Calculated properties

HSE06+D3(BJ) run on rhombohedral CaZnAsCl (space group R3̄m) finished: computed band gap = 1.88 eV
AM05 run on tetragonal Sc₂PdCu₂ (space group I4/mmm) finished: computed band gap = 0.00 eV
HSEsol run on trigonal Hg₃Zn₃S₄Se₂ (space group P3m1) finished: computed band gap = 1.12 eV
DFT (PBEsol) run on Sc4Ga3N7 (space group Immm), on the lattice of Sc4In3N7 finished: computed band gap = 1.06 eV